Formula	Symmetry	System	Theory	Result
GaAgFr2F6	Fm-3m	ε_biax = +1.5% in the (111) plane	GGA-PBEsol	volume 18 Å³/atom
Pb2TiO6	P-31m	-	r2SCAN+rVV10	calculated smallest direct gap 1.471 eV